DFT results

HSE06 on r2SCAN+rVV10 geometries predicts that a free-standing (100) film of 8 cation layers cut from tetragonal (P42/nmc) ZrO2 (indexed on a 3.6 × 3.6 × 5.2 Å cell, with 1 × (O replaced by NH) on each face per 37 Å² cell) (remark: not checked against measurements) has a total energy of the corresponding bulk phase relative to the bulk m-phase (P21/c) of 95.3 meV per cation.
one-shot HSE06 on r2SCAN+rVV10 orbitals and geometries predicts that a free-standing (001) film of 6 cation layers cut from tetragonal (P42/nmc) HfO2 (indexed on a 3.6 × 3.6 × 5.2 Å cell, with 2 × (O replaced by 2 F) on each face per 25 Å² cell) (remark: not checked against measurements) has a total energy of the corresponding bulk phase relative to the bulk m-phase (P21/c) of 155.5 meV per cation.
r2SCAN+rVV10 gives a free-standing Hf$_{0.5}$Zr$_{0.5}$O$_2$ slab (parent phase: antipolar orthorhombic Pbca, orientation: (201), cation layers: 5) (indices defined for lattice constants 10.0, 5.2, 5.1 Å, hafnium and zirconium occupying alternate planes, nothing adsorbed) (remark: not checked against measurements) a total energy of the corresponding bulk phase relative to the bulk m-phase (P21/c) of 21.6 meV per cation.